DFT results

Within AM05, AgRb3Cs2O2Te [Pmm2] (remark: doubtful: it includes the strain energy of another functional's geometry) is found to have an energy of mixing from Cs5AgO2Te and Rb5AgO2Te in the P4/mmm structure of 2.982 meV/atom.